Simulation summary

formula	space group	theory	result
Sc$_{6}$BiP$_{4}$	#63	DFT (r2SCAN)	electric field gradient (EFG) V$_{zz}$ at bismuth nuclei -23.5 ×10²¹ V/m²; electric field gradient asymmetry η at the bismuth nucleus 0.41; unsigned quadrupole coupling constant (QCC) of Bi 240 MHz; highest pure quadrupole resonance frequency of bismuth 39.5 MHz
Gd$_{3}$BiO$_{3}$	#12	DFT (r2SCAN)	electric field gradient (EFG) V$_{zz}$ at bismuth nuclei -8.23 ×10²¹ V/m²; electric field gradient asymmetry η at the bismuth nucleus 0.93; unsigned quadrupole coupling constant (QCC) of Bi 84.0 MHz; highest pure quadrupole resonance frequency of bismuth 13.0 MHz
Cr$_{3}$Rh$_{2}$Ir$_{3}$	#71	DFT (r2SCAN)	electric field gradient (EFG) V$_{zz}$ at rhodium nuclei 2.69 ×10²¹ V/m²; electric field gradient asymmetry η at the rhodium nucleus 0.04
Y$_{5}$NiIn$_{2}$	#55	DFT (r2SCAN)	electric field gradient (EFG) V$_{zz}$ at nickel nuclei 6.39 ×10²¹ V/m²; electric field gradient asymmetry η at the nickel nucleus 0.39; unsigned quadrupole coupling constant (QCC) of Ni 25.0 MHz; highest pure quadrupole resonance frequency of nickel 12.8 MHz; electric field gradient (EFG) V$_{zz}$ at indium nuclei 12.3 ×10²¹ V/m²; electric field gradient asymmetry η at the indium nucleus 0.06
Sc$_{3}$RuGaAl$_{2}$Ge$_{2}$	#38	DFT (r2SCAN)	electric field gradient (EFG) V$_{zz}$ at ruthenium nuclei 1.56 ×10²¹ V/m²; electric field gradient asymmetry η at the ruthenium nucleus 0.90; unsigned quadrupole coupling constant (QCC) of Ru 17.3 MHz; highest pure quadrupole resonance frequency of ruthenium 4.67 MHz; electric field gradient (EFG) V$_{zz}$ at gallium nuclei -9.78 ×10²¹ V/m²; electric field gradient asymmetry η at the gallium nucleus 0.46
YInS$_{2}$	#160	r2SCAN+rVV10	electric field gradient (EFG) V$_{zz}$ at yttrium nuclei 1.46 ×10²¹ V/m²; electric field gradient asymmetry η at the yttrium nucleus 0.00; electric field gradient (EFG) V$_{zz}$ at indium nuclei -3.52 ×10²¹ V/m²; electric field gradient asymmetry η at the indium nucleus 0.00; unsigned quadrupole coupling constant (QCC) of In 65.6 MHz; highest pure quadrupole resonance frequency of indium 10.9 MHz
TiRhAs	#189	DFT (r2SCAN)	electric field gradient (EFG) V$_{zz}$ at titanium nuclei -1.89 ×10²¹ V/m²; electric field gradient asymmetry η at the titanium nucleus 0.70; unsigned quadrupole coupling constant (QCC) of Ti 11.3 MHz; highest pure quadrupole resonance frequency of titanium 2.29 MHz; electric field gradient (EFG) V$_{zz}$ at rhodium nuclei -4.53 ×10²¹ V/m²; electric field gradient asymmetry η at the rhodium nucleus 0.54
TaMoB2	Amm2	DFT (r2SCAN)	electric field gradient (EFG) V$_{zz}$ at tantalum nuclei 2.78 ×10²¹ V/m²; electric field gradient asymmetry η at the tantalum nucleus 0.39; unsigned quadrupole coupling constant (QCC) of Ta 213 MHz; highest pure quadrupole resonance frequency of tantalum 45.0 MHz; electric field gradient (EFG) V$_{zz}$ at molybdenum nuclei -3.07 ×10²¹ V/m²; electric field gradient asymmetry η at the molybdenum nucleus 0.91
Y3Cu3Zn	C2/m	DFT (r2SCAN)	electric field gradient (EFG) V$_{zz}$ at zinc nuclei 3.92 ×10²¹ V/m²; electric field gradient asymmetry η at the zinc nucleus 0.44; unsigned quadrupole coupling constant (QCC) of Zn 11.6 MHz; highest pure quadrupole resonance frequency of zinc 3.36 MHz
V$_{3}$Mn$_{2}$Ru	#123	DFT (r2SCAN)	electric field gradient (EFG) V$_{zz}$ at manganese nuclei -0.20 ×10²¹ V/m²; electric field gradient asymmetry η at the manganese nucleus 0.00; unsigned quadrupole coupling constant (QCC) of Mn 1.62 MHz; highest pure quadrupole resonance frequency of manganese 0.487 MHz; electric field gradient (EFG) V$_{zz}$ at ruthenium nuclei 2.33 ×10²¹ V/m²; electric field gradient asymmetry η at the ruthenium nucleus 0.00
In$_{2}$Nb$_{3}$Cl$_{9}$	#12	DFT (r2SCAN)	electric field gradient (EFG) V$_{zz}$ at indium nuclei 4.71 ×10²¹ V/m²; electric field gradient asymmetry η at the indium nucleus 0.98; unsigned quadrupole coupling constant (QCC) of In 87.9 MHz; highest pure quadrupole resonance frequency of indium 13.4 MHz
PtAuZn2	Cmmm	DFT (r2SCAN)	electric field gradient (EFG) V$_{zz}$ at zinc nuclei -3.50 ×10²¹ V/m²; electric field gradient asymmetry η at the zinc nucleus 0.60; unsigned quadrupole coupling constant (QCC) of Zn 10.3 MHz; highest pure quadrupole resonance frequency of zinc 2.92 MHz
Fe$_{6}$AlGe	#123	DFT (r2SCAN)	electric field gradient (EFG) V$_{zz}$ at aluminum nuclei 0.12 ×10²¹ V/m²; electric field gradient asymmetry η at the aluminum nucleus 0.00; unsigned quadrupole coupling constant (QCC) of Al 0.408 MHz; highest pure quadrupole resonance frequency of aluminum 0.122 MHz; electric field gradient (EFG) V$_{zz}$ at germanium nuclei 0.63 ×10²¹ V/m²; electric field gradient asymmetry η at the germanium nucleus 0.00
RbLiTcCl$_{6}$	#163	r2SCAN+rVV10	electric field gradient (EFG) V$_{zz}$ at chlorine nuclei 15.0 ×10²¹ V/m²; electric field gradient asymmetry η at the chlorine nucleus 0.14; unsigned quadrupole coupling constant (QCC) of Cl 29.6 MHz; highest pure quadrupole resonance frequency of chlorine 14.9 MHz
C$_{6}$H$_{8}$BKN$_{4}$	#36	r2SCAN+rVV10	electric field gradient (EFG) V$_{zz}$ at potassium nuclei -2.11 ×10²¹ V/m²; electric field gradient asymmetry η at the potassium nucleus 0.34; unsigned quadrupole coupling constant (QCC) of K 3.08 MHz; highest pure quadrupole resonance frequency of potassium 1.57 MHz; electric field gradient (EFG) V$_{zz}$ at boron nuclei -1.41 ×10²¹ V/m²; electric field gradient asymmetry η at the boron nucleus 0.64
C$_{5}$H$_{9}$GdN$_{2}$O$_{8}$	#20	r2SCAN+rVV10	electric field gradient (EFG) V$_{zz}$ at nitrogen nuclei -5.12 ×10²¹ V/m²; electric field gradient asymmetry η at the nitrogen nucleus 0.47; unsigned quadrupole coupling constant (QCC) of N 2.53 MHz; highest pure quadrupole resonance frequency of nitrogen 2.19 MHz; electric field gradient (EFG) V$_{zz}$ at gadolinium nuclei 9.36 ×10²¹ V/m²; electric field gradient asymmetry η at the gadolinium nucleus 0.62